Computed values

| Crystal | System | Method | Remark | Result |
|---|---|---|---|---|
| WO$_{2}$F$_{2}$* → WOF$_{2}$* + O* on W(110) | - | RPBE//rev-vdW-DF2 | this method puts whole depositions too far uphill | ΔE$_{rxn}$ (species adsorbed separately) -0.66 eV |
| amorphous In-Ga-Zn oxide (In:Ga:Zn = 4:2:3) | O atom (bonded to 2 In and 1 Ga; 2.77 Å from the defect) at interstitial H (charge -1; as H on metal; nearest metals Ga at 1.8 Å, In at 1.8 Å, Zn at 2.5 Å, In at 2.8 Å and Ga at 2.8 Å) | LAK on r2SCAN geometries | such values missed their lab check; a learned potential made the glass; usually not the lowest form at this charge | ¹⁷O quadrupolar coupling constant C_Q 6.04 MHz |
| gaseous SiH2(OH2) | name: aquadihydridosilicon | ωB97X-D3(BJ) | - | E$_{ZPE}$ 1.088 eV; lowest harmonic vibrational frequency 169 1/cm; highest harmonic vibrational frequency 3911 1/cm |
| perovskite CaZrO3 | (110) film at -2% biaxial strain, space group Pnma | PBEsol | not checked against measurements | lowest zone-centre optical mode frequency (20-atom cell, LO–TO splitting neglected) 98 1/cm; frequency of the highest zone-center optical mode (20 atoms per cell, no LO/TO splitting) 770 1/cm |
| third transition state in the aqueous cleavage of the Si-N bond of Si(NHSiH3)(OH)2-NHSiH3 (a cluster model of silicon nitride) by water | 3 further explicit waters, in pure water, associative path; at this point: Si-N breaks | B3LYP-D4/C-PCM | - | distance between the central Si and the leaving N 2.393 Å; magnitude of the imaginary vibrational frequency 123 1/cm |
| amorphous Al$_{2}$O$_{3}$ film surface with an areal OH density of 7.2/nm² | acetylacetone (enol) adsorbed, in-plane cell area 1.11 nm², pressure of the gas 10 Pa | transition-state theory on rev-vdW-DF2//r2SCAN+rVV10 | not checked against measurements; one patch of a glass that a learned potential made; the slab has a lower form | log10 of the equilibrium fractional coverage by the intact molecule at 250 °C, ignoring reactions -3.3 |
| an O vacancy in a stack of amorphous Ta2O5 between TiN(001) electrodes with 5.2 more O per nm² | 2.0 Å from the electrode's outer plane at interface 1, at a site bonded to 1 Ta + 1 Ti, 8.6×10¹³ per cm² | PBEsol | one site in one model | defect-to-electrode electron transfer (Bader charge analysis) 0.72 |
| amorphous InGaZnO$_{4}$ with a low mass density of 5.53 g cm⁻³ | Zn atom (bonded to 4 O; 3.47 Å from the defect) at interstitial H (charge +1; as a hydroxyl; nearest metals Zn at 2.3 Å, Ga at 2.4 Å, Zn at 2.8 Å, Zn at 2.9 Å and Zn at 3.1 Å) | LAK on r2SCAN geometries | such values missed their lab check; a learned potential made the glass | C_Q(⁶⁷Zn) -18.5 MHz |